Zn2Mg2S3Te (Amm2, no. 38)
functional: r²SCAN
computed minimum vertical band gap: 1.574 eV

lead sulfide (PbS) (P2_1/m, no. 11), pressure: 6 GPa
functional: r²SCAN
remark: doubtful
mean electronic dielectric constant ε_∞: 11.36
static refractive index n(0) averaged over directions: 3.371
observed: PbS (Fm-3m) at ambient pressure: refractive index = 4.3 (at 632 nm, 298 K); PbS (rock-salt, Fm-3m) at ambient pressure: electronic permittivity = 18.4